We ran DFT (r2SCAN) on hexagonal NaHg$_{2}$O$_{2}$I (space group P6$_{2}$22) and found that its largest Pockels coefficient is 0.02 pm/V, its largest n3r is 0.22 pm/V and its largest n3r over the permittivity along the field is 0.02 pm/V.
When monoclinic GaSnIrS$_{2}$ (space group Cm) is calculated with DFT (r2SCAN), the largest Pockels coefficient is 5.40 pm/V, the largest n3r is 197 pm/V and the largest n3r over the permittivity along the field is 13.1 pm/V.
When monoclinic SrLaMgTaO$_{6}$ (space group Pc) is calculated with DFT (r2SCAN), the largest Pockels coefficient is 5.55 pm/V, the largest n3r is 46.7 pm/V and the largest n3r over the permittivity along the field is 1.85 pm/V.
When orthorhombic InAl$_{2}$N$_{3}$ (space group Cmc2$_{1}$) is calculated with DFT (r2SCAN), the largest Pockels coefficient is 2.13 pm/V, the largest n3r is 25.2 pm/V and the largest n3r over the permittivity along the field is 2.28 pm/V.
When tugtupite (Na$_{4}$BeAlSi$_{4}$O$_{12}$Cl) is calculated with DFT (r2SCAN), the largest Pockels coefficient is 0.34 pm/V, the largest n3r is 1.15 pm/V and the largest n3r over the permittivity along the field is 0.24 pm/V.
When orthorhombic CaZn$_{2}$Si$_{2}$O$_{7}$·H$_{2}$O (space group Aea2) is calculated with DFT (r2SCAN), the largest Pockels coefficient is 0.70 pm/V, the largest n3r is 3.35 pm/V and the largest n3r over the permittivity along the field is 0.49 pm/V.
We ran DFT (r2SCAN) on orthorhombic AgAlP$_{2}$S$_{6}$ (space group Fdd2) and found that its largest Pockels coefficient is 5.36 pm/V, its largest n3r is 50.1 pm/V and its largest n3r over the permittivity along the field is 4.07 pm/V.
We ran DFT (r2SCAN) on kurgantaite (SrCaB$_{5}$O$_{9}$Cl·H$_{2}$O) and found that its largest Pockels coefficient is 5.30 pm/V, its largest n3r is 24.5 pm/V and its largest n3r over the permittivity along the field is 1.80 pm/V.
We ran DFT (r2SCAN) on trigonal BaSrZn$_{2}$O$_{2}$Te$_{2}$ (space group P3m1) and found that its largest Pockels coefficient is 3.13 pm/V, its largest n3r is 30.3 pm/V and its largest n3r over the permittivity along the field is 3.32 pm/V.
We ran r2SCAN and r2SCAN+rVV10 on Cd₄S₂SeTe (space group I4̄2m) and found that its largest Pockels coefficient is 4.00 pm/V, its largest n3r is 63.9 pm/V and its largest n3r over the permittivity along the field is 6.51 pm/V.
We ran DFT (r2SCAN) on orthorhombic LiCdPO$_{4}$ (space group Pna2$_{1}$) and found that its largest Pockels coefficient is 1.31 pm/V, its largest n3r is 6.22 pm/V and its largest n3r over the permittivity along the field is 0.55 pm/V.
We ran DFT (r2SCAN) on orthorhombic Ca$_{5}$Zr$_{3}$F$_{22}$ (space group P2$_{1}$2$_{1}$2) and found that its largest Pockels coefficient is 0.22 pm/V, its largest n3r is 0.86 pm/V and its largest n3r over the permittivity along the field is 0.09 pm/V.